DFT results

* Ta2Ni3 (Immm, no. 71): r2SCAN modulus of rigidity (G) 46 GPa, modulus of elasticity 128 GPa